{"compound": "wurtzite AlN", "space_group": "P63mc, No. 186", "system": "S–Zr complex (S_N–Zr_Al), charge 0, spin 1, about C3v symmetry, nucleus: Al with 4 N at 1.87 to 1.96 Å, 2.76 Å from the atom with the most spin, mean of 3 alike", "method": "r2SCAN on HSE06 geometries", "quadrupole coupling eQVzz/h of ²⁷Al [MHz]": -3.91, "net spin on the atom (in its Voronoi cell) [electrons]": 0.046}